Computed values

With r2SCAN, we obtain for CoAu₂CuSn₂ (No. 71) (uniaxially strained by +1.5% along [100]) (remark: not the ground state) a theoretical band gap of 0.00 eV.